Calculated properties

| crystal | symmetry | functional | ρ$_{calc}$ [g/cc] | ⟨d$_{NN}$⟩ [Å] | lattice parameter a [Å] | length of lattice vector c [Å] | mean bond length between the Cd site and its 6 nearest neighbours [Å] |
|---|---|---|---|---|---|---|---|
| tetragonal ordered CdS$_{0.4}$Se$_{0.6}$ | I4/mmm | DFT-r2SCAN | 6.501 | 2.736 | 3.970 | 27.98 | 2.804 |